Calculated properties

| Crystal | Space group | Theory | Result |
|---|---|---|---|
| cubic ZrNi4Sn | F-43m, no. 216 | r2SCAN+rVV10 | ΔE_f -0.38 eV atom⁻¹ |
| rhombohedral Sn7S3Se4 | R3m, no. 160 | PBEsol0 | V/N 25.1 Å³/atom |